Computed values

With DFT (PBEsol), we obtain for Pb2CdTe3 [Immm] a ΔE_f of -0.32 eV/atom.
With DFT (PBEsol), we obtain for ZrRuSi [P21/m] (remark: doubtful: it relaxed to a cell whose proportions differ from the given one's by over 8%) an electronic DOS in a window of about ±0.4 eV centered on the Fermi energy of 0.533 states/eV per atom.
Calculations on a sheet of In3Ga3SeTe5 [Cm] (1 layer) with PET-OMAD-S+D3(BJ) (machine-learned potential) yield a cleavage energy E_cl of 0.51 J/m².
With hybrid DFT (HSE06), we obtain for the (001) Pt4In surface [Imma, #74] (13.9-Å-thick slab) (remark: doubtful: it includes the strain energy of another functional's geometry) a surface energy γ of 1.63 J/m².
Calculations on the (100) Tl2PtCl5Br surface [I4mm, #107] (10.4-Å-thick slab) with r2SCAN+rVV10 yield a conduction band minimum below the vacuum level of 5.46 eV.
With vdW-DF-cx, we obtain for Mg4AuSn [R-3m] an electronic DOS in a window of about ±0.4 eV centered on the Fermi energy of 0.374 states/eV per atom.
Calculations on BaMnP2S8 [P-3, #147] with N12 yield a harmonic mean of the directional hole effective masses of 1.188 m₀ and a maximum site-projected spin moment of 2.627 μ_B.
With hybrid DFT (HSE06), we obtain for TiCrMnAl [F-43m, #216] (remark: doubtful: it includes the strain energy of another functional's geometry) a ΔE_f of 0.00 eV/atom.
With DFT (r2SCAN), we obtain for the (11-20) Ca2NiCu surface [R3m, #160] (4.0-Å-thick slab) an E_vac − E_F of 3.22 eV.
With DFT (r2SCAN), we obtain for Mg3CdZn2Se6 [Cm] a unit-cell parameter a of 15.39 Å, a b of 4.157 Å and a unit cell dimension c of 9.908 Å.
With DFT (PBEsol), we obtain for Sr substituting for Ba (next to 6 Ba, 3 Pt and 4 Si) in Ba2PtSi [Amm2] (1 in 16) a substitution energy E_sub of -0.01 eV.
With DFT (PBEsol), we obtain for the (0001) Sc4Co2Cu surface [R-3m, #166] (14.1-Å-thick slab) an E_vac − E_F of 2.82 eV.
Calculations on a sulfur-for-carbon substitution (SC) (next to 2 W) in YWC2 [Pnma, #62] (1 out of 16) with DFT (PBEsol) yield a substitution energy E_sub of -1.13 eV.
Calculations on the (010) ordered Hf0.25Zr0.5Ti0.25N surface [C2/m, #12] (6.3-Å-thick slab) with DFT (PBEsol) yield an E_vac − E_F of 3.16 eV.
Calculations on a sulfur-for-iodine substitution (SI) (5-fold site) in Ba4PoI4 [C2/m, #12] (1 out of 12) with hybrid DFT (HSE06) yield an electronic DOS in a window of about ±0.4 eV centered on the Fermi energy of 0.404 states/eV per atom.
With optB88-vdW, we obtain for the (11-20) ordered Sc0.5Al0.5N surface [P3m1, #156] (6.6-Å-thick slab) a valence band maximum below the vacuum level of 4.57 eV.
Calculations on Nb3Pd [Cmmm, #65] with r2SCAN+SOC yield an electronic DOS in a window of about ±0.2 eV centered on the Fermi energy of 0.828 states/eV per atom and an average v_F of 4.721 10⁵ m/s.
With r2SCAN+rVV10, we obtain for a neutral selenium vacancy defect (VSe) (site 4 of 4) in KCr5Se8 [C2/m, #12] (supercell of 28 atoms) a total magnetization of the cell of 32 μ_B and a maximum site-projected spin moment of 3.518 μ_B.
With DFT (r2SCAN), we obtain for BaPbHfZrO6 [Cm, #8] a ΔE_f of -3.25 eV/atom.
Calculations on ScInSi2O7 [C2, #5] with DFT (PBEsol) yield a harmonic mean of the directional hole effective masses of 2.221 m₀, a Hill shear modulus of 66.88 GPa, an aggregate Young's modulus Y (VRH) of 176.6 GPa, a largest normal-mode wavenumber at the simulation cell's Brillouin-zone center of 1127 1/cm, an alloy formation enthalpy from the C2/m parent compounds In2Si2O7 and Sc2Si2O7 of 3.445 meV/atom and a Poisson's ratio (Voigt–Reuss–Hill average) of 0.320.
With r2SCAN+SOC, we obtain for the (11-20) surface of HfZrCN [P3m1] (4.8 Å film) (remark: doubtful: it includes the strain energy of another functional's geometry) a surface energy γ of 2.98 J/m².
Calculations on the (11-20) YScCSe surface [R3m, #160] (5.4-Å-thick slab) with HISS (remark: doubtful: it includes the strain energy of another functional's geometry) yield a surface energy γ of 1.50 J/m².
Calculations on a neutral hydrogen interstitial (H_i) in La2PtPdP2 [P-6m2, #187] (relative to the pure elements, supercell of 24 atoms) with SCAN (remark: doubtful: it includes the strain energy of another functional's geometry) yield a formation energy E_f of 0.08 eV.
Calculations on the (010) Sr2N2Cl surface [C2/c, #15] (6.1-Å-thick slab) with DFT (PBEsol) yield an electronic DOS in a window of about ±0.2 eV centered on the Fermi energy of 0.510 states/eV per atom.
With DFT (PBEsol), we obtain for Ca2Pd2Bi [C2/c, #15] a volume per atom of 22.8 Å³ per atom.
With r2SCAN+D3(BJ)-ATM, we obtain for TiAuZnGa [P-1, #2] a theoretical band gap of 0.00 eV.
With rVV10, we obtain for a free-standing 2D crystal of SiSSe [P2_1/c, #14] (number of layers: 3) a cleavage energy E_cl of 0.29 J/m².
Calculations on a (0001)-oriented slab of Mn2Bi3 (~9 Å thick, outermost Mn replaced by Ti) with PBEsol+DMFT yield a maximum PM-phase persistent d-shell moment of 3.153 μ_B and a maximum short-time (τ = 0) d-shell moment of 3.360 μ_B.
With hybrid DFT (HSE06), we obtain for a neutral aluminum vacancy defect (VAl) (next to 4 Al, 4 Pt and 4 W) in WPtAl [I-4m2, #119] (relative to the pure elements, supercell of 24 atoms) (remark: doubtful: it includes the strain energy of another functional's geometry) a formation energy E_f of 2.93 eV.
With DFT (r2SCAN), we obtain for MnFe6Al5 [Cmmm, #65] (remark: doubtful: it relaxed to a cell whose proportions differ from the given one's by over 8%; without LO-TO splitting) a top zone-centre optical mode of 404 1/cm.
Calculations on the (100) surface of TaPd [P4/nmm] (4.9 Å film) with DFT (PBEsol) yield a surface energy γ of 2.74 J/m².
With DFT (PBEsol), we obtain for the (001) surface of TiMoAl4 [Imma] (12.1 Å film) an electronic DOS in a window of about ±0.2 eV centered on the Fermi energy of 0.619 states/eV per atom and a maximum site-projected spin moment of 0.000 μ_B.